DFT results

Crystal, Space group, System, Theory, Remark, Conduction-band effective mass [m₀], lab value
orthorhombic Ga2Al3PAs4, Imm2, -, DFT-PBEsol, -, 0.13, -
monoclinic K2Zn2STeSe, Cm, -, DFT-r2SCAN, doubtful, 0.37, -
trigonal InAlPAs, P3m1, +3% uniaxial strain parallel to [1-100], DFT-PBEsol, -, 0.10, -
C20H28S4, P-1, -, HSE06+D3, -, 1.32, -
orthorhombic KHg2PSe4, I222, -, DFT-HSE06, -, 0.15, -
MgCd2Te3, C2, +3% shear strain between [100] and [010], DFT-r2SCAN, -, 0.11, -
triclinic C22H12S4, P-1, pressure: 4 GPa, r2SCAN+rVV10, -, 2.31, -
hexagonal SnO2, P6_3/mmc, -, LDA+U, -, 0.23, SnO2 (P42/mnm): electron mass = 0.3 m_e (density-of-states)
BiTeF, P3m1, -, DFT (LDA), doubtful, 0.21, -
triclinic C14H14N4O4, P-1, "(100) biaxial strain, ε∥ = +4.5%, ε⊥ = 0", DFT-r2SCAN, doubtful, 6.07, -
ScInS2, P63/mmc, "+1% biaxial strain in the (10-10) plane, other dimensions held", DFT-HSE06, doubtful, 0.42, -
monoclinic C4H4O2, P2_1, -, r2SCAN+rVV10, -, 1.69, -